Simulation summary

4H-SiC (P63mc), interstitial C, net spin 1 μB at charge -1 and 0 μB at charge -2 by HISS (remark: such values missed their lab check) => E(q = -1, Req of q = -2) − E(q = -1, Req of q = -1) 0.56 eV, HR factor, q = -1, starting at the q = -2 geometry 9.7, effective mode energy in charge state -1, one-dimensional -1/-2 configuration coordinate 52 meV, E(q = -2, Req of q = -1) − E(q = -2, Req of q = -2) 0.50 eV, HR factor, q = -2, starting at the q = -1 geometry 7.9, effective mode energy in charge state -2, one-dimensional -1/-2 configuration coordinate 57 meV
diamond cubic Si (Fd-3m), Se on Si's site next to Se on Si's site, net spin 1 μB at charge +1 and 0 μB at charge 0 by DD-r2SCAN (remark: such values missed their lab check) => E(q = +1, Req of q = 0) − E(q = +1, Req of q = +1) 0.02 eV, HR factor, q = +1, starting at the q = 0 geometry 0.68, effective mode energy in charge state +1, one-dimensional +1/0 configuration coordinate 24 meV, E(q = 0, Req of q = +1) − E(q = 0, Req of q = 0) 0.02 eV, HR factor, q = 0, starting at the q = +1 geometry 0.66, effective mode energy in charge state 0, one-dimensional +1/0 configuration coordinate 24 meV
beta-Si₃N₄, Ir interstitial (Irᵢ), total magnetic moment 1 μB for q = 0 and 0 μB for q = -1 by HISS (remark: such values missed their lab check) => E(q = 0, Req of q = -1) − E(q = 0, Req of q = 0) 1.66 eV, HR factor, q = 0, starting at the q = -1 geometry 72, effective mode energy in charge state 0, one-dimensional 0/-1 configuration coordinate 20 meV, E(q = -1, Req of q = 0) − E(q = -1, Req of q = -1) 1.40 eV, HR factor, q = -1, starting at the q = 0 geometry 58, effective mode energy in charge state -1, one-dimensional 0/-1 configuration coordinate 21 meV
monoclinic HfO₂ (P2₁/c), native Hf interstitial (Hfᵢ), total magnetic moment 0 μB for q = +4 and 1 μB for q = +3 by r2SCAN (remark: such values missed their lab check) => E(q = +4, Req of q = +3) − E(q = +4, Req of q = +4) 0.80 eV, HR factor, q = +4, starting at the q = +3 geometry 19, effective mode energy in charge state +4, one-dimensional +4/+3 configuration coordinate 33 meV, E(q = +3, Req of q = +4) − E(q = +3, Req of q = +3) 0.80 eV, HR factor, q = +3, starting at the q = +4 geometry 19, effective mode energy in charge state +3, one-dimensional +4/+3 configuration coordinate 34 meV
α-quartz SiO₂ (P3₂21), Be-for-Si substitution (Be_Si), total magnetic moment 0 μB for q = 0 and 1 μB for q = -1 by HISS (remark: the spin is unsure; a lower electronic state was found; such values missed their lab check) => E(q = 0, Req of q = -1) − E(q = 0, Req of q = 0) 3.15 eV, E(q = -1, Req of q = 0) − E(q = -1, Req of q = -1) 5.29 eV
InGaZnO₄ (P2/m), Al-for-Zn substitution complexed with an O-site vacancy (Al_Zn–V_O), cation-ordered structure, O site coordinated by 3 In + 1 Zn (mean distance 2.12 Å), total magnetic moment 0 μB for q = +3 and 1 μB for q = +2 by HSE06 (remark: one charge is never the lowest (negative U); the pair isn't bound at some charges; such values missed their lab check) => E(q = +3, Req of q = +2) − E(q = +3, Req of q = +3) 0.96 eV, HR factor, q = +3, starting at the q = +2 geometry 36, effective mode energy in charge state +3, one-dimensional +3/+2 configuration coordinate 22 meV, effective mode energy in charge state +2, one-dimensional +3/+2 configuration coordinate 20 meV, 0 K emission peak width (FWHM) for capture of a VBM hole by the +2 charge state 0.44 eV
α-GaN, Mo interstitial (Moᵢ), total magnetic moment 2 μB for q = +2 and 1 μB for q = +1 by HSE06 (remark: such values missed their lab check) => E(q = +2, Req of q = +1) − E(q = +2, Req of q = +2) 0.66 eV, HR factor, q = +2, starting at the q = +1 geometry 35, effective mode energy in charge state +2, one-dimensional +2/+1 configuration coordinate 15 meV, E(q = +1, Req of q = +2) − E(q = +1, Req of q = +1) 0.66 eV, HR factor, q = +1, starting at the q = +2 geometry 32, effective mode energy in charge state +1, one-dimensional +2/+1 configuration coordinate 17 meV
alpha-Al2O3 (R-3c), interstitial Co, net spin 0 μB at charge -1 and 1 μB at charge -2 by HISS (remark: a lower electronic state was found; from an extrapolated curve; such values missed their lab check) => E(q = -2, Req of q = -1) − E(q = -2, Req of q = -2) 3.19 eV
β-Ga₂O₃ (C2/m), oxygen divacancy (V_O–V_O), 3-fold Ga-coordinated O site (mean distance 1.91 Å) and 3-fold Ga-coordinated O site (mean distance 1.87 Å), total magnetic moment 0 μB for q = +2 and 1 μB for q = +1 by HSE06 (remark: one charge is never the lowest (negative U); from an extrapolated curve; such values missed their lab check) => E(q = +1, Req of q = +2) − E(q = +1, Req of q = +1) 1.26 eV, HR factor, q = +1, starting at the q = +2 geometry 55